Calculated properties

According to GGA-PBEsol, a (100)-cut slab of MoPt (about 9 Å thick ({0001} on the underlying hexagonal axes), with Fe for the outermost Mo) has an E_vac − EF of 4.90 eV.